Computed values

Q: What does r²SCAN give for BiB3O6 in Pca21?
A: The self-trapping energy EST of a hole is 0.55 eV and the ε_STH − ε_VBM is 2.04 eV.

Task: estimate the r²SCAN result for calcite-type ScBO3.
Answer: self-trapping energy EST of a hole 0.73 eV and ε_STH − ε_VBM 1.97 eV

Task: estimate the r2SCAN+rVV10 result for rock-salt CsBr.
Answer: self-trapping energy EST of a hole 0.84 eV, ε_STH − ε_VBM 2.82 eV and hole polaron hopping barrier 0.33 eV

Task: estimate the r2SCAN+rVV10 result for AlYO3 in R-3c, no. 167.
Answer: self-trapping energy EST of a hole 0.47 eV and ε_STH − ε_VBM 1.47 eV

Q: What does r2SCAN+rVV10 give for VAlO4 in Cmcm, no. 63?
A: The self-trapping energy EST of a hole is 0.11 eV and the ε_STH − ε_VBM is 0.59 eV.

Task: estimate the r2SCAN+rVV10 result for Sc2Cs3I2Cl7 in C2/c, no. 15.
Answer: self-trapping energy EST of a hole 0.79 eV and ε_STH − ε_VBM 1.92 eV

Task: estimate the r2SCAN+rVV10 result for cubic perovskite MgCsCl3.
Answer: self-trapping energy EST of a hole 0.69 eV, ε_STH − ε_VBM 2.44 eV and hole polaron hopping barrier 0.19 eV

Task: estimate the r2SCAN+rVV10 result for Na5C2H3Cl5 in P2/m, no. 10.
Answer: self-trapping energy EST of a hole 0.46 eV and ε_STH − ε_VBM 1.26 eV

Q: What does r2SCAN+rVV10 give for Cs4IBr3 in P4/mmm, no. 123?
A: The self-trapping energy EST of a hole is 0.54 eV, the ε_STH − ε_VBM is 1.77 eV and the hole polaron hopping barrier is 0.13 eV.

Q: What does r2SCAN+rVV10 give for KBrCl2 in Pnma, no. 62?
A: The self-trapping energy EST of a hole is 0.47 eV, the ε_STH − ε_VBM is 1.40 eV and the hole polaron hopping barrier is 0.04 eV.

Q: What does r²SCAN give for rhombohedral TiBaO3?
A: The self-trapping energy EST of a hole is 0.29 eV and the ε_STH − ε_VBM is 1.12 eV.

Q: What does r2SCAN+rVV10 give for HfK2Cl6 in Fm-3m, no. 225?
A: The self-trapping energy EST of a hole is 0.96 eV and the ε_STH − ε_VBM is 2.83 eV.

Q: What does r2SCAN+rVV10 give for Sr2TeCl2 in P-3m1, no. 164?
A: The self-trapping energy EST of a hole is 0.18 eV and the ε_STH − ε_VBM is 0.67 eV.

Q: What does r2SCAN+rVV10 give for SbPO4F2 in P4/n, no. 85?
A: The self-trapping energy EST of a hole is 1.05 eV and the ε_STH − ε_VBM is 2.59 eV.

Q: What does r2SCAN+rVV10 give for SrCa2O6 in C2/c, no. 15?
A: The self-trapping energy EST of a hole is 0.95 eV and the ε_STH − ε_VBM is 2.28 eV.

Q: What does r2SCAN+rVV10 give for palmierite-type V2Sr3O8?
A: The self-trapping energy EST of a hole is 0.79 eV and the ε_STH − ε_VBM is 2.24 eV.

Q: What does r²SCAN give for MgAgCl3 in R-3, no. 148?
A: The self-trapping energy EST of a hole is 0.77 eV, the ε_STH − ε_VBM is 1.74 eV and the hole polaron hopping barrier is 0.23 eV.

Q: What does r²SCAN give for Y2O6S in I-42m, no. 121?
A: The self-trapping energy EST of a hole is 0.92 eV and the ε_STH − ε_VBM is 2.43 eV.

Task: estimate the r²SCAN result for K2TiF6 in P-3m1.
Answer: self-trapping energy EST of a hole 1.88 eV, ε_STH − ε_VBM 4.26 eV and hole polaron hopping barrier 0.03 eV

Task: estimate the r²SCAN result for AgNa3O2 in Ibam, no. 72 (remark: no self-trapped carrier was found).
Answer: self-trapping energy EST of a hole 0.00 eV

Q: What does r²SCAN give for AlLaSrO4 in Cmcm, no. 63?
A: The self-trapping energy EST of a hole is 0.43 eV and the ε_STH − ε_VBM is 1.57 eV.

Q: What does r²SCAN give for Na2SiTeO6 in P-1, no. 2?
A: The self-trapping energy EST of a hole is 1.51 eV and the ε_STH − ε_VBM is 3.23 eV.

Task: estimate the r2SCAN+rVV10 result for anhydrite (CaSO4) in Cmcm, no. 63.
Answer: self-trapping energy EST of a hole 0.74 eV and ε_STH − ε_VBM 2.12 eV

Q: What does r²SCAN give for kyawthuite (BiSbO4)?
A: The self-trapping energy EST of a hole is 0.41 eV and the ε_STH − ε_VBM is 1.35 eV.